Computed values

compound; symmetry; system; theory; result
rhombohedral Ti2GaC; R3m; -; PET-OMAD-S (machine-learned potential); "elastic constant C44 88.90 GPa; Poisson's ratio (Hill average) 0.217; longitudinal speed of sound in a polycrystal 6.852 km/s; transverse speed of sound in a polycrystal 4.117 km/s; elastic Debye temperature 571.2 K"
cubic Pb2AlNbO6; Fm-3m; -; BEEF-vdW; "elastic constant C44 108.0 GPa; Poisson's ratio (Hill average) 0.278; longitudinal speed of sound in a polycrystal 5.805 km/s; transverse speed of sound in a polycrystal 3.219 km/s; elastic Debye temperature 460.2 K"
tetragonal Ta3Ru4Ti; I4/mmm; -; PET-OMat-S (machine-learned potential); "elastic constant C44 69.12 GPa; Poisson's ratio (Hill average) 0.358; longitudinal speed of sound in a polycrystal 5.046 km/s; transverse speed of sound in a polycrystal 2.375 km/s; elastic Debye temperature 318.1 K"
tetragonal Ba2SrSn2O7; I4/mmm; -; rigid-ion Morse (force field); "elastic constant C44 40.17 GPa; Poisson's ratio (Hill average) 0.285; longitudinal speed of sound in a polycrystal 5.492 km/s; transverse speed of sound in a polycrystal 3.012 km/s; elastic Debye temperature 404.2 K"
rhombohedral Sr4Te3; R-3m; -; MACE-MPA-0+D3(BJ) (machine-learned potential); "elastic constant C44 13.84 GPa; Poisson's ratio (Hill average) 0.277; longitudinal speed of sound in a polycrystal 3.125 km/s; transverse speed of sound in a polycrystal 1.736 km/s; elastic Debye temperature 168.1 K"
ReRh5Ni2; I4/mmm; -; PET-OMat-S (machine-learned potential); "elastic constant C44 158.1 GPa; Poisson's ratio (Hill average) 0.279; longitudinal speed of sound in a polycrystal 5.649 km/s; transverse speed of sound in a polycrystal 3.127 km/s; elastic Debye temperature 436.6 K"
rhombohedral Hf2Nb2WC5; R3m; -; MACE-MPA-0 (machine-learned potential); "elastic constant C44 213.6 GPa; Poisson's ratio (Hill average) 0.260; longitudinal speed of sound in a polycrystal 7.110 km/s; transverse speed of sound in a polycrystal 4.047 km/s; elastic Debye temperature 591.5 K"
HfZr4MoSi4; P4/m; -; MACE-MPA-0 (machine-learned potential); "elastic constant C44 121.9 GPa; Poisson's ratio (Hill average) 0.245; longitudinal speed of sound in a polycrystal 6.126 km/s; transverse speed of sound in a polycrystal 3.561 km/s; elastic Debye temperature 451.1 K"
hexagonal Ti6Ge2Ta; P-62m; -; PET-MAD-S 1.6 (machine-learned potential); "elastic constant C44 73.06 GPa; Poisson's ratio (Hill average) 0.301; longitudinal speed of sound in a polycrystal 5.360 km/s; transverse speed of sound in a polycrystal 2.860 km/s; elastic Debye temperature 370.3 K"
Cd2SnS3; P-3m1; -; GGA-PBEsol; "elastic constant C44 35.98 GPa; Poisson's ratio (Hill average) 0.320; longitudinal speed of sound in a polycrystal 4.500 km/s; transverse speed of sound in a polycrystal 2.316 km/s; elastic Debye temperature 279.6 K"
tetragonal SrLiTeF; P4/nmm; -; PET-MAD-S 1.6+D3(BJ) (machine-learned potential); "elastic constant C44 32.43 GPa; Poisson's ratio (Hill average) 0.235; longitudinal speed of sound in a polycrystal 4.230 km/s; transverse speed of sound in a polycrystal 2.490 km/s; elastic Debye temperature 295.1 K"
trigonal RuCoAg2Al6; P3m1; -; SevenNet-0 (machine-learned potential); "elastic constant C44 30.85 GPa; Poisson's ratio (Hill average) 0.372; longitudinal speed of sound in a polycrystal 5.521 km/s; transverse speed of sound in a polycrystal 2.490 km/s; elastic Debye temperature 331.0 K"
tetragonal ordered Cd0.5Hg0.5Se; P-4m2; -; Stillinger-Weber (force field); "elastic constant C44 28.28 GPa; Poisson's ratio (Hill average) 0.298; longitudinal speed of sound in a polycrystal 3.488 km/s; transverse speed of sound in a polycrystal 1.869 km/s; elastic Debye temperature 204.9 K"
trigonal Fe5S6; P-31c; -; PET-OMat-S (machine-learned potential); "elastic constant C44 71.77 GPa; Poisson's ratio (Hill average) 0.370; longitudinal speed of sound in a polycrystal 4.990 km/s; transverse speed of sound in a polycrystal 2.263 km/s; elastic Debye temperature 321.1 K"
rhombohedral InYPo2; R-3m; -; PET-MAD-S 1.6 (machine-learned potential); "elastic constant C44 23.83 GPa; Poisson's ratio (Hill average) 0.261; longitudinal speed of sound in a polycrystal 2.801 km/s; transverse speed of sound in a polycrystal 1.592 km/s; elastic Debye temperature 158.8 K"
tetragonal PbO (lead(II) oxide); P4/nmm; -; rev-vdW-DF2; "elastic constant C44 3.99 GPa; Poisson's ratio (Hill average) 0.298"
hexagonal Mn5Ge; P-62m; -; MACE-MPA-0 (machine-learned potential); "elastic constant C44 36.90 GPa; Poisson's ratio (Hill average) 0.331; longitudinal speed of sound in a polycrystal 4.985 km/s; transverse speed of sound in a polycrystal 2.505 km/s; elastic Debye temperature 372.2 K"
KBi2NbO6; R3; -; MACE-MPA-0 (machine-learned potential); "elastic constant C44 22.48 GPa; Poisson's ratio (Hill average) 0.361; longitudinal speed of sound in a polycrystal 3.889 km/s; transverse speed of sound in a polycrystal 1.816 km/s; elastic Debye temperature 238.1 K"
tetragonal Ta7Mo; P4/mmm; -; SevenNet-0 (machine-learned potential); "elastic constant C44 12.61 GPa; Poisson's ratio (Hill average) 0.459; longitudinal speed of sound in a polycrystal 3.798 km/s; transverse speed of sound in a polycrystal 1.043 km/s; elastic Debye temperature 135.4 K"
AgGa4AlSe8; P-42m; on the lattice of AgIn4AlSe8; MACE-MPA-0+D3(BJ) (machine-learned potential); "elastic constant C44 17.84 GPa; Poisson's ratio (Hill average) 0.162; longitudinal speed of sound in a polycrystal 2.934 km/s; transverse speed of sound in a polycrystal 1.864 km/s; elastic Debye temperature 201.9 K"
hexagonal BaZnSi; P6_3/mmc; -; MACE-MPA-0 (machine-learned potential); "elastic constant C44 25.95 GPa; Poisson's ratio (Hill average) 0.235; longitudinal speed of sound in a polycrystal 4.165 km/s; transverse speed of sound in a polycrystal 2.451 km/s; elastic Debye temperature 268.2 K"
cubic LiTaPtZn; F-43m; -; r²SCAN; "elastic constant C44 131.8 GPa; Poisson's ratio (Hill average) 0.300; longitudinal speed of sound in a polycrystal 4.654 km/s; transverse speed of sound in a polycrystal 2.488 km/s; elastic Debye temperature 339.9 K"
NaNbO2; P-6m2; -; MACE-MPA-0 (machine-learned potential); "elastic constant C44 23.15 GPa; Poisson's ratio (Hill average) 0.310; longitudinal speed of sound in a polycrystal 6.495 km/s; transverse speed of sound in a polycrystal 3.406 km/s; elastic Debye temperature 499.3 K"
rhombohedral C4Cl3CoO4Ge; R3; -; PET-OMAD-S+D3(BJ) (machine-learned potential); "elastic constant C44 3.50 GPa; Poisson's ratio (Hill average) 0.303"